Calculated properties

PrRh3B [Pm-3m], (221) surface; r²SCAN; surface energy per unit area: 2.08 J/m2
Sr2Mn2CuAs2O2 [I-4m2]; r²SCAN; density: 5.75 g cm⁻³; decomposition energy (negative if stable): -27 meV atom⁻¹; cohesive energy: 4.42 eV atom⁻¹; density of states at the Fermi energy: 0.14 per eV per atom